Computed values

- (021) CoPd surface (#63), Co termination above Pd: r²SCAN tensile surface stress τ averaged over in-plane directions 1.6 N/m